Q: What does HSE06 give for Lu2Mn3NiGa4 [C222] (remark: not the ground state; doubtful)?
A: The energy of formation is -0.4 eV per atom.

Task: estimate the LDA result for Cu2SiS2Te [Imm2].
Answer: energy of formation -0.4 eV per atom